First-principles data

r2SCAN run on Cu2HgZrS2Te2 [C2], -2.25% uniaxial strain along [001], other dimensions held finished: energy relative to the unstrained cell = 3.063 meV/atom, uniaxial stress, positive in tension = -1.602 GPa